First-principles data

Formula & Space group & Case & Method & Absorption edge at α = 10 μm⁻¹ [eV] & Power reflection coefficient at 589 nm [%] & RI at 589 nm & Extinction coefficient at 589 nm & RI at 193 nm & Extinction coefficient at 193 nm \\
\hline
tetragonal B₂AsP & P-4m2, tetragonal & 2:2 superlattice & HSE06 & 4.261 & 24.30 & 2.944 & 0.002 & 4.905 & 1.870 \\
monoclinic CaBi₂O₄ & C2/m, monoclinic & - & r²SCAN & 3.752 & 16.25 & 2.351 & 0.000 & 2.292 & 1.325 \\